First-principles data

- hexagonal Rh6Sn3B2Bi2 (P-62m): r2SCAN ρ_calc 10.70 g/cm3, decomposition energy (negative if stable) 34 meV per atom, cohesive energy 4.92 eV/atom, DOS at the Fermi level 0.40 per eV per atom
- cubic neodymium boride NdB6 (Pm-3m): r2SCAN ΔR between polarizations at 633 nm 0 points, mean interband contribution to Im ε between 800 and 2500 nm 1.9, average 700–1350 nm optical absorption per particle volume for a small spherical nanoparticle in water 23.7 μm² per μm³, average 400–700 nm optical absorption per particle volume for a small spherical nanoparticle in water 13.7 μm² per μm³
- tetragonal intermetallic Hf2Zn (I4/mmm): phonons alone in r²SCAN, at 300 K electron MFP at room temperature from r²SCAN 4.6 nm
- orthorhombic lithium manganese vanadium oxide LiMnVO4 (Cmcm), temperature: 300, mass of: Li, mass: 63.5: Boltzmann equation in PET-OMat, on a structure that the potential relaxed and DFT didn't, with Li's mass set to 63.5 wave-like tunneling fraction of κL at room temperature from the Boltzmann transport equation with a machine learning potential and one element's atomic mass altered 15.01 %, MLP-BTE ratio of four-phonon to total scattering for heat-conducting modes at room temperature, with the mass of one atomic species altered 14.1 %, mean free path above which phonons carry half of the heat at room temperature (Boltzmann transport equation, machine-learned potential, altered mass for one element) 13.4 nm, phonon BTE thermal conductivity in the a direction at room temperature from an ML potential with a modified mass for one atomic species 2.07 W/mK, κph,b (300 K, BTE with an ML potential, modified mass for one atomic species) 2.91 W/mK, phonon thermal conductivity in the c direction at room temperature from the Boltzmann transport equation using a machine-learned interatomic potential, with one element's mass altered 3.14 W/mK